Formula & Space group & System & Functional & Remark & Result \\
\hline
Cs$_{5}$H$_{4}$F & C2/m, monoclinic & - & hybrid DFT (HSE06) & without LO-TO splitting & highest Γ-point phonon frequency 653 cm⁻¹ \\
IrLaP & I4$_{1}$md, tetragonal & - & hybrid DFT (HSE06) & - & V/N 20 Å³ per atom \\
HgCd$_{3}$SeTe$_{3}$ & Pmm2, orthorhombic & - & DFT (r2SCAN) & - & calculated VBM–CBM gap 0.6 eV \\
B2 CoTi & Pm$\bar{3}$m, cubic & +6.75% [001]/[110] shear strain & hybrid DFT (HSE06) & - & net magnetization 0.5 μB per atom \\
SnGe2Si5 & P-42m & +2% uniaxial strain along [001] & LAK & - & V/N 23 Å³ per atom \\
PtBr2ClI & C2/m & - & rVV10 & - & mean Cl NN distance 2.486 Å; mean Br NN distance 2.539 Å \\
Hf$_{2}$SiC & P6$_{3}$/mmc, hexagonal & - & DFT (LDA) & - & V/N 15 Å³ per atom \\
TaCsO$_{3}$ & R$\bar{3}$, rhombohedral & - & DD-RSH-CAM & - & calculated smallest direct gap 7.528 eV \\